Q: What does r2SCAN+D4 give for Zr(HPO3)2 [P-3m1]?
A: The calculated electronic band gap is 4.89 eV.

Q: What does DFT-r2SCAN give for KPdS<sub>2</sub> [C2/m]?
A: The calculated electronic band gap is 1.27 eV.

Q: What does DFT-HSE06 give for Cs<sub>7</sub>Au<sub>5</sub>O<sub>2</sub> [Immm]?
A: The calculated electronic band gap is 1.85 eV.

Task: estimate the DFT-r2SCAN result for Gd<sub>6</sub>PdGa<sub>3</sub> [Cm].
Answer: calculated electronic band gap 0.00 eV

Q: What does DFT-r2SCAN give for Ba<sub>2</sub>YPaO<sub>6</sub> [Fm-3m]?
A: The calculated electronic band gap is 3.92 eV.

Task: estimate the DFT-r2SCAN result for NaWN<sub>2</sub> [I-42d] (without spin polarization).
Answer: calculated electronic band gap 0.00 eV

Q: What does DFT-HSE06 give for ZnMoO4 [F-43m]?
A: The calculated electronic band gap is 6.05 eV.
Experiment gives ZnMoO4 (wolframite, P2/c) a band gap of 3.22 eV.

Task: estimate the DD-r2SCANH with spin-orbit coupling result for CsTlWO<sub>4</sub> [Pnma].
Answer: calculated electronic band gap 6.29 eV

Task: estimate the DFT-HSE06 result for Rb4Sn9 [I4mm].
Answer: calculated electronic band gap 1.31 eV

Task: estimate the DFT-HSE06 result for BaP<sub>2</sub>O<sub>6</sub> [I-42d].
Answer: calculated electronic band gap 6.95 eV

Q: What does DFT-HSE06 give for cubic Cs2AgWBr6 (cesium silver tungsten bromide) [Fm-3m]?
A: The calculated electronic band gap is 1.98 eV.

Q: What does DFT-r2SCAN give for NaLiBe<sub>2</sub>As<sub>2</sub> [P-3m1]?
A: The calculated electronic band gap is 1.72 eV.

Q: What does DFT-r2SCAN give for CaYb<sub>4</sub>O<sub>5</sub> [I4/m] (without spin polarization)?
A: The calculated electronic band gap is 0.00 eV.

Q: What does DFT-HSE06 give for RbSrBi [P4/nmm]?
A: The calculated electronic band gap is 1.19 eV.

Task: estimate the DFT-HSE06 result for Tl<sub>4</sub>WO<sub>5</sub> [P2<sub>1</sub>].
Answer: calculated electronic band gap 3.21 eV

Q: What does r2SCANh give for Ra<sub>2</sub>ZrTiO<sub>6</sub> [Pmm2]?
A: The calculated electronic band gap is 3.67 eV.